DFT results

Compound & Space group & Case & Method & Calculated energy band gap [eV] & expt. \\
\hline
cadmoselite (CdSe) & - & (101̄0)-plane biaxial strain: +2% & DFT-HSE06 & 1.37 & unstrained CdSe (hexagonal, P63mc): band gap 1.7 eV \\
La2Se3 & R-3c & - & DD-r²SCANH & 3.54 & La2Se3 (I-43d): band gap 2.3 eV \\
Ni10SnSb & C2/m & - & DFT-HSE06 & 0.00 & - \\
A-La₂O₃ & - & - & HISS & 5.93 & band gap 5.4 eV \\